Computed values

Task: estimate the PBEsol result for wurtzite Al0.67Sc0.33N with La on 8.33% of the cation sites ((0001) film at -3% biaxial strain, one quasi-random Al28Sc16La4N48 cell, single domain) (remark: not checked against measurements).
Answer: e33 piezoelectric coefficient 1.84 C/m2, e31 piezoelectric coefficient -0.69 C/m2, e15 piezoelectric coefficient -0.72 C/m2 and e31,f -1.60 C/m2

Q: What does PBEsol at r²SCAN's lattice give for a nitrogen interstitial defect in InGaZnO4 [No. 10] (Ga and Zn ordered in rows, charge +2, C1 symmetry, local vibrational mode: the 3rd highest of 3 found about its light atoms, mostly of atoms other than the defect's N) (remark: its lab check passed, but had no case like this; further local modes may be missing)?
A: The ν_harm is 745 cm-1.